According to PBEsol, AgCuCoSn (F-43m) has a volume of 14.7 Å³ per atom.
According to PBEsol, O<sub>9</sub>Pb<sub>3</sub>TiZr<sub>2</sub> (No. 6) has a volume of 13.9 Å³ per atom.
At the LDA level, AlBSb<sub>2</sub> (No. 160) shows a volume of 22.8 Å³ per atom.
According to PBEsol, AlN<sub>3</sub>Y<sub>2</sub> (No. 186) has a volume of 15.3 Å³ per atom.